- scandium orthoniobate (space group #88): HLE17 hole mass (harmonic mean over directions) 2.050 m_e
- BaCoSiO6 (space group #149): HSE12s (remark: not the ground state; doubtful: the run may have ended in a false, metastable or unconverged electronic or spin state; without LO-TO splitting) highest zone-center phonon 1373 cm⁻¹